First-principles data

reaction CoCp(CO)2* + O* → Co(CO)2* + cyclo[CH(O)CHCHCHCH]* on Co(0001) by optB88-vdW//rev-vdW-DF2 (remark: this method puts whole depositions too far uphill) -> surface reaction energy ΔE, each adsorbate in its own cell 1.16 eV
dangling bond on twofold Si-coordinated N with F added near the Si$_{2}$N$_{2}$O/Si(001) interface, 4.6 angstroms inside the Si$_{2}$N$_{2}$O (amorphous) from interface 1 by HISS (remark: one site in one model; the site was built around H, so may be tight; a lower structure may be missing; not checked against measurements) -> E$_{b}$(F) at constant q = 0 (vs. free F atom, E$_{b}$ > 0 means bound) 2.53 eV, binding energy relative to an isolated F atom with the Fermi level at the Si valence band maximum (positive = bound) 2.47 eV, F detachment energy to a free atom (electron chemical potential at Si midgap, positive if bound) 1.77 eV, binding energy relative to an isolated F atom with the Fermi level at the Si conduction band minimum (positive = bound) 1.07 eV
monoclinic zirconium dioxide in P2$_{1}$/c, zirconium self-interstitial, net magnetization 1 μB (q = +1), 0 μB (q = 0) by HSE06 hybrid DFT -> (+1/0) charge transition level above the VBM 4.55 eV, (+1/0) charge transition level below the CBM 0.74 eV
AlN (aluminum nitride), pair made of a germanium substitutional on aluminum and a titanium substitutional on aluminum, charge-state-specific ground-state geometry by HSE06 hybrid DFT (remark: the pair may not be bound; not checked against measurements) -> formation energy change ΔE$_{form}$ at the VBM for defect charge +2 and a -1.5% hydrostatic change in cell volume 77 meV, formation energy change ΔE$_{form}$ at the VBM for defect charge +2 and a +1.5% hydrostatic change in cell volume -73 meV, ΔE$_{form}$ (-2% biaxial strain, (001) plane, q = +2, E$_{F}$ at VBM) -150 meV, ΔE$_{form}$ (+2% biaxial strain, (001) plane, q = +2, E$_{F}$ at VBM) 159 meV, formation enthalpy change of the defect in charge state +2 with uniaxial loading along [100] to -1% strain, preferred orientation, Fermi energy at the valence-band edge -42 meV, formation enthalpy change of the defect in charge state +2 with uniaxial loading along [100] to +1% strain, preferred orientation, Fermi energy at the valence-band edge 26 meV
Q³ α-cristobalite SiO$_{2}$(101) surface (4.9 SiOH nm⁻²), band of the Mo-N stretch of NH bonded to Mo and N (one mode per cell) at the reacting site after the step O-MoCl4* + N2H4 → O-MoCl3(NHNH2)* + HCl (earlier: MoCl5 binds at O-H and loses Cl as HCl), 1.6 nm² surface cell by rev-vdW-DF2 (remark: the product may have lower forms) -> mean internuclear distance r of the bonds taking part in the stretch 1.960 Å
HI adsorbed on F-precovered Ru(0001) with 11.8 F atoms per nm², supercell area of 1.02 nm² by RPBE//rev-vdW-DF2 (remark: the same calculation in rev-vdW-DF2 missed its lab check on clean surfaces; an adsorbed state may be short-lived) -> change in adsorption energy relative to the clean surface (positive = weaker binding) 0.63 eV
a-InGaZnO (In:Ga:Zn = 1:2:1), O atom (bonded to 2 In and 1 Ga; 2.54 Å from the defect) at an O vacancy with one H 2.4 Å away (charge -1; as H on metal; the missing O was bonded to 3 Ga; the metals nearest to the vacant site are Ga at 1.4 Å, Zn at 2.0 Å, Ga at 2.3 Å, Zn at 3.0 Å and Ga at 3.2 Å) by HSE06 on r2SCAN geometries (remark: such values missed their lab check; a learned potential made the glass; metals trap two of the electrons, and in HSE06 such forms are almost never as stable as charge +1) -> ¹⁷O quadrupolar coupling constant C_Q 5.59 MHz
amorphous InGaZnO4, In atom (bonded to 4 O; to 6 O without the defect; 2.84 Å from the defect) at interstitial H (charge +1; as a hydroxyl; nearest metals Ga at 2.5 Å, Ga at 2.5 Å, In at 2.8 Å, In at 2.8 Å and Ga at 3.2 Å) by LAK on r2SCAN geometries (remark: such values missed their lab check, which had only other elements; a learned potential made the glass; includes a lasting rearrangement of the glass) -> QCC C_Q for In-115 -424 MHz
reaction Zr(cyclo[CCHCHCHCH])(CH3)2(Cp)* → Zr(CH3)2(Cp)* + cyclo[CCHCHCHCH]* on Al-terminated D023-ZrAl3(110) by harmonic transition-state theory on RPBE//rev-vdW-DF2 (remark: no saddle was found on the path) -> log10(k$_{f}$/s⁻¹) at 200 °C 7.1, log10(k$_{f}$/s⁻¹) at 300 °C 8.2, log10(k$_{f}$/s⁻¹) at 400 °C 8.9, log10 of the reverse rate coefficient in s⁻¹ per surface site at 300 °C, for unit coverages of the reacting species 8.8
o-hafnia in Pca2$_{1}$, pair made of a carbon substitutional on oxygen and a nitrogen substitutional on oxygen, charge -1, at a 4-fold site of O, C1 symmetry, atom: the defect's C, with 1 N, 4 Hf and 1 O as neighbours by r2SCAN meta-GGA -> on-site force constant along the stiffest axis (all other atoms fixed) 23.2 eV/Å², middle eigenvalue of the on-site force-constant matrix with all other atoms held fixed 19.3 eV/Å², self-force constant along the softest principal axis with the rest of the lattice frozen 11.7 eV/Å²
dissociation of adsorbed CH$_{2}$C into adsorbed CHC and H on the C-covered, Al-terminated Al$_{3}$Ti(110) surface (10.7 C nm⁻²), supercell area of 1.4 nm² by harmonic transition-state theory on optB88-vdW//rev-vdW-DF2 (remark: the same calculation in rev-vdW-DF2 missed its lab check on clean surfaces' barriers; the surface itself rearranges; the layer rearranges into a lower form than its reference; the layer has a lower arrangement that the search missed; counts from the reactant's rearranged layer; may include a further rebuilding of the surface) -> log10(k$_{f}$/s⁻¹) at 200 °C 7.4, log10(k$_{f}$/s⁻¹) at 300 °C 8.4, log10(k$_{f}$/s⁻¹) at 400 °C 9.1
bilayer of boron phosphide on MoSSe (S-Mo-Se from the bottom) in AbA Ba stacking, atomic planes listed from the bottom, A/B/C for anions, layers strained to share one in-plane unit cell by rev-vdW-DF2 (remark: not checked against measurements) -> electrostatic potential jump from the vacuum below to the vacuum above 860.9 mV, interlayer shear mode frequency in the rigid-layer approximation 13.0 cm⁻¹, rigid-layer breathing mode frequency 53.5 cm⁻¹
CH$_{2}$CHCHCH(ads) → CH$_{2}$CHCCH(ads) + H(ads) on the Rh(100) surface by rev-vdW-DF2 (remark: not checked against measurements) -> surface reaction energy ΔE, each adsorbate in its own cell -0.34 eV
Cl diffusion along the Σ5 (001) twist grain boundary in fcc Ir by r2SCAN meta-GGA (remark: this method missed its lab check) -> diffusion activation energy along [310], including any defect formation 2.49 eV, diffusion activation energy along [$\bar{1}$30], including any defect formation 2.49 eV
clean GaN(10$\bar{1}$0) surface, Al atom (bonded to 3 C, and to N of the surface) of intact adsorbed AlEt3, surface concentration Γ = 1.01 nm⁻² by r2SCAN ΔSCF on r2SCAN+rVV10 geometries (remark: its lab check passed, but had no case like this; its calibration, in a metal, may not carry over; at best metastable, as a reacted form is lower) -> Al 2p3/2 binding energy (referenced to the vacuum level of the adsorbate-free surface, calibrated to one measured line) 78.02 eV
an extra Mo atom in amorphous La2Si2O7, charge +2, Fermi level at mid-gap, mean over cells' lowest sites by r2SCAN meta-GGA (remark: not checked against measurements; a learned potential made the glass) -> solution energy with respect to elemental bulk Mo 1.52 eV, solution energy relative to a free Mo atom -4.10 eV